DFT results

Task: estimate the r2SCAN on HSE06 geometries result for substitutional Os on the Zr site in monoclinic ZrO2 [P21/c, monoclinic] (charge 0, spin 1, about C1 symmetry, nucleus: Zr with 7 O at 2.05 to 2.26 Å, 3.19 Å from the atom with the most spin) (remark: hardly checked against measurements for such a metal; the isotropic part lacks core polarization; in a test radical the isotropic part was over 25% off the all-electron value).
Answer: axial ⁹¹Zr hyperfine coupling b (A∥ = a + 2b) -0.78 MHz